Computed values

* Pd2Te (001) [I4/mmm], film 12.3 angstroms in thickness: HSE06 hybrid DFT (remark: doubtful: it includes the strain energy of another functional's geometry) surface energy per unit area 1.04 J m⁻²
* Au2AgIn2Sn [P-4m2], neutral Sn-on-Ag antisite, 24-atom cell, from the pure elements: MACE-MPA-0 (machine-learned potential) energy of formation -0.40 eV
* Si5C3 (11-20) [P3m1], film 6.3 angstroms in thickness: r2SCAN meta-GGA nearest-neighbor distance averaged over all atoms 1.819 Å, separation of the film's two opposite outermost atomic planes 6.191 Å, shortest interatomic distance d_min 1.746 Å
* gallium(III) phosphide (GaP) [R-3m], (0001) surface plane, film 6.4 angstroms in thickness: PET-MAD-S 1.6 (machine-learned potential) surface energy per unit area 0.94 J m⁻² [measured: GaP (F-43m): surface energy = 1.5 J/m² (single crystal, (110) face, indentation bend fracture)]
* LaC8 (10-11) [P6/mmm], film 6.3 angstroms in thickness: r2SCAN meta-GGA surface energy per unit area 1.40 J m⁻²
* Ti2AlC MAX phase [P63/mmc], W substituting for Al, sublattice concentration 1/8: PET-OMat-S (machine-learned potential) substitution energy E_sub 2.21 eV
* Rb2CdNiF6 [Fm-3m]: BEEF-vdW (remark: not the ground state) largest single-site spin moment (m_max) 1.688 Bohr magnetons
* YSc2S3 (11-20) [P-3m1], film 3.7 angstroms in thickness: SOGGA E_vac − EF 2.90 eV
* Cu2HgSiS3Te [Cm], Cd substituting for Hg, 1 in 4: PBEsol+D3(BJ) computed width of the largest electronic gap close to EF 0.280 eV, computed energy of the lowest unoccupied state relative to the highest occupied state 0.280 eV
* Mg7CuO8 [P4/mmm], neutral Mg vacancy (site 2 of 4), periodic cell with 64 atoms: HISS DOS within ~0.4 eV of EF 0.104 states/eV per atom
* ordered TiAgCuAl0.25Ga0.75 [P-43m]: DFT (PBEsol) DOS within ~0.4 eV of EF 0.566 states/eV per atom, ΔH_mix relative to TiAgCuAl (F-43m) and TiAgCuGa (F-43m) 0.025 meV per atom
* Cu3Sn, (0001) film, ≈8 Å thick, Sn → Al substitution at the outermost Sn sites: DFT-LDA E_vac − EF 5.00 eV
* orthorhombic perovskite CaVO3 (100), film 5.3 angstroms in thickness: r2SCAN meta-GGA DOS within ~0.4 eV of EF 0.398 states/eV per atom
* K3LaF6 (010) [C2/m], film 6.7 angstroms in thickness: HSE06 hybrid DFT nearest-neighbor distance averaged over all atoms 2.390 Å, separation of the film's two opposite outermost atomic planes 5.535 Å, shortest interatomic distance d_min 2.235 Å
* ordered W0.5Mo0.5SeTe [Cm]: MS2 (remark: doubtful: it includes the strain energy of another functional's geometry) ΔHf -0.41 eV per atom
* 3R-YCuO2, Si substituting for O, sublattice concentration 1/14: BEEF-vdW total magnetization of the cell 2 Bohr magnetons, largest single-site spin moment (m_max) 0.399 Bohr magnetons